compound; symmetry; system; functional; result
Ag4 Ge2 La3 Sn2; C2/m; (110) surface plane, film thickness 12.9 Å; HSEsol; DOS within ~0.2 eV of EF 0.440 states/eV per atom
AgAu3Sn; C2/c; (010) surface, 14.8 Å film; PBEsol; DOS within ~0.2 eV of EF 0.287 states/eV per atom
Ag4 Sb1 Se4; C2/m; (110) surface plane, film thickness 14.7 Å; r2SCAN; DOS within ~0.2 eV of EF 0.323 states/eV per atom
Zr2Si; I4/mmm; (100) surface, 5.8 Å film; r2SCAN+rVV10; DOS within ~0.2 eV of EF 1.033 states/eV per atom
Ga1 Ru1 Sr1; P4/nmm; (101) surface plane, film thickness 11.3 Å; optB88-vdW; DOS within ~0.2 eV of EF 0.576 states/eV per atom
BaLa2Co; R-3m; (11-20) surface, 4.0 Å film; PBEsol; DOS within ~0.2 eV of EF 1.381 states/eV per atom
Ga2 La1 Ni1 Ru1; P4/nmm; -; r2SCAN+rVV10; DOS within ~0.2 eV of EF 0.730 states/eV per atom
TiAg2Al; -; (110) film, about 8 Å thick, with Nb for the outermost Ti; LDA; DOS within ~0.2 eV of EF 0.825 states/eV per atom
C2 Se1 Sn1 Ti4; P-6m2; (11-20) surface plane, film thickness 4.8 Å; r2SCAN; DOS within ~0.2 eV of EF 0.334 states/eV per atom
Fe3 Sc1 Ti2; P4/mmm; (110) surface plane, film thickness 12.5 Å; optPBE-vdW; "DOS within ~0.2 eV of EF 0.941 states/eV per atom; spin polarization near EF -40.12 %; highest spin magnetic moment among all atomic sites 1.751 Bohr magnetons"
Ag1 Cu2 Sb2 Sr1; P-3m1; (10-10) surface plane, film thickness 11.4 Å; r2SCAN; DOS within ~0.2 eV of EF 0.445 states/eV per atom
Ga5 Ni1 Pd1 Sr1; Imm2; (010) surface plane, film thickness 17.8 Å; HSE12s; DOS within ~0.2 eV of EF 0.334 states/eV per atom
NbSn2S6; R-3; sheet, 1 layer; HSE06+D3(BJ); DOS within ~0.2 eV of EF 0.208 states/eV per atom
damiaoite (PtIn2); -; (311) surface plane, film thickness 9.6 Å; HSE12; DOS within ~0.2 eV of EF 0.426 states/eV per atom
Co6PdNi; P3m1; (11-20) surface, 6.3 Å film; r2SCAN+rVV10; "DOS within ~0.2 eV of EF 0.813 states/eV per atom; spin polarization near EF -66.24 %; highest spin magnetic moment among all atomic sites 2.199 Bohr magnetons"
Hf4 Nb1 S10; C2/m; 2D form, 1 layer thick; HSE12s; DOS within ~0.2 eV of EF 0.172 states/eV per atom